Relaxed structures from a DFT study of Ti on Ga's site at the Ga core of the Lomer edge dislocation in GaAs (F-43m)

They can include metastable forms and reference structures, such as a clean host or a free molecule. Learned potentials proposed many of the starting structures, and made any amorphous part.

The defect in the dipole's cell (As280Ga279Ti, net moment 1 μB), relaxed in r2SCAN:
560
Lattice="19.9079 -20.1493 -2.0116 19.9108 20.1493 1.9971 0 0 16.0337" pbc="T T T"
Ga 19.941 -18.006 -0.007
As 22.033 -16.575 -0.008
As 18.068 -16.512 -0.008
Ga 20.44 -12.251 -0.008
Ga 24.437 -12.296 -0.009
Ga 16.544 -12.139 -0.006
Ga 12.632 -11.976 -0.005
As 26.517 -10.896 -0.01
As 18.532 -10.753 -0.006
As 22.458 -10.82 -0.009
As 10.617 -10.67 -0.004
As 14.638 -10.674 -0.005
Ga 8.632 -6.67 -0.002
Ga 12.595 -6.665 -0.004
Ga 16.493 -6.556 -0.004
Ga 20.367 -6.476 -0.008
Ga 24.378 -6.472 -0.01
Ga 28.468 -6.383 -0.011
Ga 32.581 -6.382 -0.012
As 10.61 -5.352 0
As 6.726 -5.22 -0.003
As 14.499 -5.213 -0.002
As 18.355 -5.035 -0.007
As 22.319 -5.029 -0.008
As 26.357 -4.978 -0.01
As 34.691 -4.978 -0.012
As 30.524 -4.858 -0.011
Ga 9.37 -1.193 0.009
Ga 11.818 -1.203 0.004
Ga 5.499 -0.858 -0.023
Ga 1.523 -0.75 -0.003
Ga 15.678 -0.813 -0.008
Ga 19.695 -0.742 -0.008
Ga 23.73 -0.7 -0.009
Ga 37.316 -0.701 -0.014
Ga 27.819 -0.621 -0.01
Ga 33.23 -0.621 -0.012
As 19.543 -19.406 1.997
Ga 18.291 -15.095 1.996
Ga 22.257 -15.149 1.992
As 24.358 -13.76 1.987
As 20.33 -13.675 1.995
As 16.477 -13.517 1.998
Ga 18.528 -9.357 1.997
Ga 22.456 -9.371 1.993
Ga 26.502 -9.402 1.992
Ga 10.616 -9.327 2
Ga 14.625 -9.327 1.998
As 8.607 -8.013 2.001
As 12.622 -8.009 1.999
As 16.576 -7.928 1.998
As 20.472 -7.901 1.996
As 24.466 -7.934 1.994
As 28.512 -7.881 1.993
Ga 10.603 -4.013 2
Ga 6.835 -3.859 2.001
Ga 14.375 -3.845 1.999
Ga 18.157 -3.621 1.997
Ga 22.13 -3.597 1.995
Ga 26.221 -3.522 1.994
Ga 34.826 -3.523 1.992
Ga 30.524 -3.363 1.993
As 8.776 -2.496 2
As 12.423 -2.494 2.001
As 5.097 -2.225 2.002
As 16.108 -2.206 1.997
As 20.049 -2.148 1.997
As 24.059 -2.119 1.995
As 36.985 -2.12 1.991
As 28.222 -2.024 1.994
As 32.825 -2.024 1.992
Ti 8.343 1.872 2.001
Ga 13.104 1.956 1.998
Ga 4.039 2.084 2.003
Ga 17.208 2.102 1.997
Ga 21.205 2.145 1.996
Ga 25.134 2.205 1.996
Ga 35.92 2.206 1.99
Ga 28.793 2.682 1.994
Ga 32.26 2.681 1.992
As 10.767 3.117 2
As 6.257 3.374 2.002
As 15.049 3.478 1.999
As 19.12 3.587 1.997
As 23.078 3.638 1.996
As 26.772 3.934 1.994
As 34.281 3.934 1.992
As 30.527 4.278 1.993
Ga 8.607 7.701 2.001
Ga 12.644 7.72 2
Ga 16.718 7.866 1.998
Ga 20.708 7.901 1.997
Ga 24.6 8.01 1.995
Ga 28.514 8.173 1.994
As 10.62 9.235 2
As 14.638 9.266 1.999
As 18.693 9.337 1.998
As 22.614 9.398 1.995
As 26.506 9.473 1.995
Ga 24.644 13.588 1.994
Ga 16.762 13.678 1.999
Ga 20.769 13.669 1.996
As 18.819 15.119 1.997
As 22.779 15.106 1.994
Ga 19.943 -18.005 4.001
As 22.036 -16.567 4.001
As 18.069 -16.511 4.001
Ga 20.439 -12.25 3.999
Ga 24.437 -12.297 3.991
Ga 16.544 -12.138 4.002
Ga 12.631 -11.976 4.003
As 26.516 -10.895 3.994
As 18.532 -10.752 4.001
As 22.458 -10.82 3.995
As 10.616 -10.67 4.004
As 14.637 -10.674 4.003
Ga 8.632 -6.67 4.005
Ga 12.595 -6.664 4.002
Ga 16.493 -6.556 4.001
Ga 20.367 -6.476 3.999
Ga 24.378 -6.473 3.998
Ga 28.468 -6.383 3.997
Ga 32.58 -6.382 3.997
As 10.61 -5.351 4.001
As 6.726 -5.219 4.005
As 14.499 -5.213 4
As 18.355 -5.035 4
As 22.319 -5.03 3.999
As 26.357 -4.978 3.998
As 34.69 -4.978 3.996
As 30.524 -4.857 3.997
Ga 9.37 -1.193 3.991
Ga 11.818 -1.202 3.997
Ga 5.499 -0.858 4.028
Ga 15.679 -0.813 4.003
Ga 1.523 -0.75 4.01
Ga 19.696 -0.742 4.001
Ga 23.73 -0.7 4
Ga 37.316 -0.701 3.995
Ga 27.819 -0.621 3.998
Ga 33.23 -0.621 3.996
As 7.634 0.54 4.017
As 13.493 0.544 3.994
As 3.651 0.687 4.011
As 17.563 0.695 4.001
As 21.591 0.744 4.001
As 25.624 0.816 4
As 35.425 0.817 3.994
As 29.281 1.344 3.998
As 31.768 1.343 3.997
Ga 10.671 4.635 4.003
Ga 6.413 4.873 3.989
Ga 14.855 4.912 4.005
Ga 18.896 5.009 4.002
Ga 22.857 5.054 4.001
Ga 26.683 5.307 3.998
Ga 34.373 5.307 3.996
Ga 30.528 5.578 3.997
As 8.597 6.188 3.998
As 12.68 6.225 4.011
As 16.81 6.417 4.005
As 20.822 6.479 4.002
As 24.669 6.633 3.999
As 28.519 6.838 3.998
As 32.537 6.839 3.997
Ga 10.619 10.741 4.004
Ga 14.644 10.755 4.004
Ga 18.689 10.781 4.003
Ga 22.614 10.792 4
Ga 26.517 10.819 3.999
As 16.679 12.219 4.003
As 20.67 12.248 4.001
As 24.565 12.22 3.999
As 12.63 12.27 4.004
Ga 19.004 16.549 4.002
Ga 22.965 16.514 4
As 21.081 17.996 4.001
As 19.549 -19.405 6.006
Ga 18.288 -15.094 6.005
Ga 22.253 -15.142 6.004
As 20.325 -13.671 6.005
As 24.342 -13.737 6.004
As 16.474 -13.515 6.007
Ga 18.528 -9.357 6.005
Ga 22.455 -9.371 6
Ga 26.502 -9.402 6
Ga 10.617 -9.327 6.008
Ga 14.624 -9.326 6.006
As 8.608 -8.012 6.009
As 12.622 -8.008 6.006
As 16.576 -7.927 6.005
As 20.472 -7.901 6.003
As 24.466 -7.935 6.001
As 28.511 -7.881 6.001
Ga 10.61 -4.011 5.999
Ga 6.847 -3.855 6.007
Ga 14.38 -3.849 6.003
Ga 18.16 -3.623 6.005
Ga 22.131 -3.598 6.004
Ga 26.221 -3.523 6.002
Ga 34.826 -3.522 6.001
Ga 30.524 -3.363 6.001
As 8.787 -2.488 6
As 12.432 -2.493 5.996
As 5.1 -2.232 6.03
As 16.112 -2.209 6.005
As 20.051 -2.149 6.005
As 24.06 -2.12 6.004
As 36.986 -2.12 5.999
As 28.222 -2.024 6.002
As 32.826 -2.024 6.001
Ga 8.151 1.897 6.023
Ga 13.054 1.913 6.005
Ga 4.042 2.093 6.013
Ga 17.186 2.099 6.005
Ga 21.196 2.145 6.005
Ga 25.131 2.205 6.004
Ga 35.921 2.206 5.999
Ga 28.792 2.682 6.002
Ga 32.259 2.681 6.001
As 10.619 3.1 6.005
As 6.225 3.467 6.018
As 15 3.468 6.008
As 19.103 3.585 6.006
As 23.071 3.637 6.005
As 26.77 3.934 6.003
As 34.281 3.933 6.001
As 30.526 4.277 6.002
Ga 8.605 7.702 6
Ga 12.644 7.723 6.013
Ga 16.717 7.868 6.009
Ga 20.708 7.902 6.006
Ga 24.6 8.01 6.004
Ga 28.513 8.173 6.002
As 10.619 9.236 6.007
As 14.638 9.268 6.01
As 18.693 9.338 6.008
As 22.614 9.398 6.004
As 26.506 9.473 6.003
Ga 24.644 13.588 6.004
Ga 16.762 13.678 6.008
Ga 20.769 13.669 6.006
As 18.819 15.119 6.007
As 22.779 15.106 6.007
Ga 19.946 -18.004 8.01
As 22.039 -16.565 8.009
As 18.071 -16.511 8.009
Ga 24.428 -12.282 8.007
Ga 20.436 -12.247 8.009
Ga 16.542 -12.137 8.011
Ga 12.631 -11.975 8.012
As 26.511 -10.889 8.007
As 22.45 -10.812 8.007
As 10.616 -10.669 8.013
As 14.635 -10.671 8.012
As 18.528 -10.75 8.01
Ga 8.636 -6.669 8.012
Ga 12.595 -6.663 8.009
Ga 16.494 -6.557 8.009
Ga 20.369 -6.478 8.008
Ga 24.379 -6.475 8.007
Ga 28.468 -6.384 8.006
Ga 32.58 -6.382 8.005
As 10.613 -5.347 8.006
As 6.731 -5.218 8.011
As 14.501 -5.213 8.008
As 18.357 -5.037 8.009
As 22.32 -5.031 8.008
As 26.357 -4.979 8.007
As 34.691 -4.978 8.005
As 30.523 -4.858 8.006
Ga 9.4 -1.23 8.015
Ga 11.835 -1.232 8.012
Ga 5.544 -0.822 8.02
Ga 15.681 -0.82 8.01
Ga 1.534 -0.745 8.017
Ga 19.694 -0.743 8.009
Ga 23.729 -0.7 8.008
Ga 37.32 -0.7 8.003
Ga 27.818 -0.621 8.007
Ga 33.232 -0.62 8.005
As 7.744 0.527 8.029
As 13.485 0.533 8.01
As 3.669 0.693 8.018
As 17.559 0.695 8.009
As 21.589 0.744 8.009
As 25.623 0.816 8.008
As 35.428 0.817 8.003
As 29.281 1.344 8.006
As 31.768 1.343 8.005
Ga 10.617 4.628 8.008
Ga 6.398 4.914 8.016
Ga 14.835 4.91 8.011
Ga 18.888 5.009 8.01
Ga 22.853 5.054 8.009
Ga 26.681 5.307 8.007
Ga 34.372 5.307 8.005
Ga 30.527 5.578 8.006
As 8.582 6.208 8.012
As 12.654 6.211 8.012
As 16.798 6.412 8.011
As 20.817 6.478 8.01
As 24.667 6.632 8.008
As 28.518 6.839 8.007
As 32.536 6.839 8.005
Ga 10.617 10.741 8.012
Ga 14.644 10.756 8.014
Ga 18.689 10.782 8.012
Ga 22.614 10.791 8.009
Ga 26.518 10.819 8.008
As 16.679 12.22 8.013
As 20.671 12.248 8.011
As 24.566 12.219 8.008
As 12.629 12.27 8.012
Ga 19.005 16.55 8.011
Ga 22.965 16.512 8.015
As 21.083 17.996 8.012
As 19.549 -19.405 10.013
Ga 18.288 -15.094 10.014
Ga 22.253 -15.141 10.013
As 20.325 -13.671 10.013
As 24.341 -13.737 10.011
As 16.474 -13.515 10.015
Ga 18.526 -9.356 10.015
Ga 22.455 -9.371 10.015
Ga 26.501 -9.402 10.014
Ga 10.618 -9.326 10.017
Ga 14.622 -9.323 10.016
As 8.61 -8.009 10.018
As 12.621 -8.003 10.016
As 16.575 -7.925 10.015
As 20.472 -7.901 10.015
As 24.466 -7.935 10.013
As 28.511 -7.881 10.011
Ga 10.616 -4.024 10.017
Ga 6.846 -3.861 10.018
Ga 14.387 -3.858 10.016
Ga 18.162 -3.624 10.013
Ga 22.132 -3.599 10.012
Ga 26.221 -3.523 10.011
Ga 34.828 -3.522 10.009
Ga 30.524 -3.363 10.01
As 8.79 -2.508 10.017
As 12.44 -2.507 10.017
As 5.116 -2.218 10.019
As 16.113 -2.211 10.014
As 20.051 -2.149 10.013
As 24.06 -2.12 10.012
As 36.988 -2.12 10.007
As 28.222 -2.024 10.011
As 32.827 -2.024 10.009
Ga 8.183 1.92 10.018
Ga 13.054 1.91 10.015
Ga 4.049 2.099 10.021
Ga 17.183 2.099 10.013
Ga 21.194 2.145 10.013
Ga 25.13 2.206 10.013
Ga 35.922 2.206 10.007
Ga 28.792 2.682 10.01
Ga 32.259 2.681 10.009
As 10.618 3.107 10.017
As 6.235 3.47 10.018
As 14.996 3.468 10.015
As 19.101 3.585 10.014
As 23.069 3.637 10.013
As 26.77 3.933 10.011
As 34.281 3.933 10.009
As 30.526 4.277 10.01
Ga 8.601 7.712 10.018
Ga 12.635 7.714 10.016
Ga 16.712 7.865 10.015
Ga 20.706 7.901 10.014
Ga 24.6 8.01 10.012
Ga 28.513 8.173 10.011
As 10.617 9.238 10.017
As 14.631 9.263 10.016
As 18.69 9.335 10.015
As 22.613 9.398 10.013
As 26.506 9.474 10.012
Ga 24.648 13.589 10.01
Ga 16.763 13.679 10.016
Ga 20.77 13.67 10.016
As 18.821 15.12 10.015
As 22.781 15.105 10.018
Ga 19.943 -18.005 12.018
As 22.036 -16.567 12.016
As 18.069 -16.511 12.018
Ga 24.437 -12.296 12.023
Ga 20.438 -12.249 12.019
Ga 16.543 -12.137 12.019
Ga 12.632 -11.975 12.02
As 26.516 -10.895 12.019
As 18.531 -10.751 12.019
As 22.457 -10.82 12.02
As 10.617 -10.669 12.021
As 14.637 -10.672 12.019
Ga 8.636 -6.669 12.024
Ga 12.595 -6.663 12.024
Ga 16.494 -6.557 12.022
Ga 20.368 -6.476 12.018
Ga 24.379 -6.473 12.016
Ga 28.468 -6.383 12.015
Ga 32.581 -6.382 12.013
As 10.612 -5.346 12.029
As 6.731 -5.219 12.024
As 14.5 -5.213 12.025
As 18.356 -5.036 12.019
As 22.32 -5.03 12.017
As 26.357 -4.979 12.015
As 34.691 -4.978 12.013
As 30.524 -4.858 12.014
Ga 9.4 -1.23 12.019
Ga 11.835 -1.232 12.022
Ga 5.544 -0.823 12.019
Ga 15.681 -0.819 12.018
Ga 1.534 -0.745 12.024
Ga 19.694 -0.743 12.017
Ga 23.729 -0.7 12.016
Ga 37.32 -0.7 12.011
Ga 27.818 -0.621 12.015
Ga 33.232 -0.62 12.013
As 7.744 0.527 12.007
As 13.485 0.533 12.02
As 3.669 0.693 12.023
As 17.558 0.696 12.017
As 21.588 0.744 12.017
As 25.623 0.816 12.017
As 35.428 0.818 12.011
As 29.281 1.344 12.015
As 31.768 1.343 12.013
Ga 10.617 4.628 12.025
Ga 6.397 4.914 12.021
Ga 14.835 4.91 12.02
Ga 18.888 5.008 12.018
Ga 22.854 5.054 12.017
Ga 26.681 5.307 12.015
Ga 34.372 5.307 12.013
Ga 30.527 5.578 12.014
As 8.582 6.208 12.023
As 12.654 6.211 12.021
As 16.798 6.412 12.019
As 20.817 6.477 12.018
As 24.667 6.632 12.016
As 28.518 6.838 12.015
As 32.536 6.839 12.013
Ga 10.616 10.741 12.022
Ga 14.644 10.755 12.018
Ga 18.688 10.78 12.018
Ga 22.616 10.792 12.016
Ga 26.52 10.821 12.016
As 16.678 12.219 12.019
As 20.67 12.246 12.017
As 24.568 12.221 12.016
As 12.629 12.27 12.021
Ga 22.976 16.522 12.018
Ga 19.008 16.551 12.019
As 21.088 17.999 12.018
As 19.543 -19.406 14.022
Ga 18.29 -15.095 14.022
Ga 22.257 -15.149 14.025
As 24.358 -13.759 14.027
As 20.33 -13.675 14.022
As 16.476 -13.516 14.023
Ga 18.528 -9.357 14.024
Ga 22.456 -9.371 14.022
Ga 26.502 -9.402 14.021
Ga 10.617 -9.327 14.026
Ga 14.625 -9.327 14.024
As 8.608 -8.012 14.027
As 12.623 -8.008 14.026
As 16.576 -7.927 14.025
As 20.472 -7.901 14.022
As 24.466 -7.934 14.02
As 28.512 -7.882 14.019
Ga 10.61 -4.011 14.036
Ga 6.847 -3.856 14.029
Ga 14.379 -3.849 14.03
Ga 18.159 -3.622 14.022
Ga 22.131 -3.598 14.021
Ga 26.221 -3.522 14.019
Ga 34.827 -3.522 14.017
Ga 30.524 -3.363 14.018
As 8.786 -2.488 14.034
As 12.432 -2.493 14.038
As 5.099 -2.233 14.009
As 16.111 -2.209 14.024
As 20.05 -2.149 14.022
As 24.06 -2.119 14.02
As 36.986 -2.12 14.015
As 28.223 -2.024 14.019
As 32.826 -2.024 14.017
Ga 8.151 1.897 14.013
Ga 13.054 1.912 14.026
Ga 4.042 2.093 14.028
Ga 17.186 2.099 14.022
Ga 21.196 2.145 14.021
Ga 25.131 2.205 14.021
Ga 35.921 2.206 14.015
Ga 28.792 2.682 14.019
Ga 32.26 2.681 14.018
As 10.619 3.1 14.028
As 6.225 3.467 14.019
As 15 3.467 14.023
As 19.103 3.585 14.022
As 23.071 3.637 14.021
As 26.77 3.934 14.019
As 34.281 3.934 14.017
As 30.526 4.278 14.018
Ga 8.605 7.702 14.034
Ga 12.644 7.722 14.02
Ga 16.717 7.867 14.021
Ga 20.708 7.901 14.021
Ga 24.601 8.01 14.02
Ga 28.514 8.174 14.019
As 10.619 9.236 14.027
As 14.637 9.268 14.022
As 18.693 9.337 14.022
As 22.615 9.398 14.02
As 26.507 9.474 14.019
Ga 24.648 13.589 14.021
Ga 16.763 13.678 14.023
Ga 20.769 13.669 14.02
As 18.82 15.119 14.022
As 22.781 15.104 14.017
As 7.634 0.54 16.019
As 13.492 0.544 16.036
As 3.651 0.687 16.029
As 17.563 0.695 16.026
As 21.591 0.744 16.025
As 25.625 0.816 16.025
As 35.425 0.817 16.019
As 29.281 1.344 16.023
As 31.769 1.343 16.022
Ga 10.67 4.635 16.031
Ga 6.413 4.873 16.048
Ga 14.854 4.912 16.025
Ga 18.896 5.009 16.026
Ga 22.857 5.054 16.025
Ga 26.683 5.307 16.023
Ga 34.373 5.307 16.021
Ga 30.528 5.578 16.022
As 8.597 6.188 16.037
As 12.679 6.224 16.022
As 16.81 6.417 16.025
As 20.822 6.479 16.025
As 24.67 6.633 16.024
As 28.519 6.839 16.023
As 32.537 6.839 16.021
Ga 10.619 10.741 16.03
Ga 14.644 10.755 16.028
Ga 18.689 10.781 16.027
Ga 22.614 10.791 16.024
Ga 26.518 10.819 16.024
As 16.679 12.219 16.028
As 20.671 12.248 16.025
As 24.566 12.219 16.024
As 12.63 12.27 16.029
Ga 19.004 16.549 16.026
Ga 22.964 16.512 16.02
As 21.082 17.996 16.023
